formula & symmetry & case & method & remark & surface energy [J/m2] \\
\hline
Mg3BN3 & P63/m & (0001) surface, 4.5 Å film & r²SCAN & - & 0.78 \\
Cu3Au-type PtCu$_3$ & - & (311) face, 5.5 Å film & PET-MAD-S 1.6 (machine-learned potential) & - & 2.00 \\
Y$_2$ScRh$_3$ & Cmmm, #65 & (010) face, 14.1 Å film & vdW-DF3-opt1 & doubtful: it includes the strain energy of another functional's geometry & 1.40 \\
V4AuCuC2 & P-6m2 & (11-20) surface, 7.2 Å film & PBEsol & - & 2.88 \\
Ba$_2$SnTe$_3$ & C2/c, #15 & (001) face, 9.0 Å film & r²SCAN & - & 0.30 \\
ScNbCo$_2$Sb$_2$ & Pmn2$_1$, #31 & (100) face, 10.5 Å film & SOGGA & doubtful: it includes the strain energy of another functional's geometry & 2.04 \\
Ga$_3$AlSeTe$_5$ & Cm, #8 & (010) face, 4.1 Å film & HSE06 & - & 0.23 \\
Au2AgIn2 & Pmmn & (010) surface, 9.3 Å film & PET-OMat-S (machine-learned potential) & - & 0.57 \\
TiW2 & I4/mmm & (101) surface, 11.9 Å film & HSE12s & doubtful: it includes the strain energy of another functional's geometry & 3.20 \\
Cs$_2$PdS$_2$ & Cmc2$_1$, #36 & (100) face, 3.7 Å film & r2SCAN+D3(BJ) & - & 0.57 \\
lead sesquioxide (Pb$_2$O$_3$) & Pnma, #62 & (001) face, 5.9 Å film & HISS & doubtful: it includes the strain energy of another functional's geometry & 0.29 \\
TiV$_3$C$_2$P$_2$ & P3m1, #156 & (11-20) face, 4.6 Å film & r²SCAN & - & 2.55 \\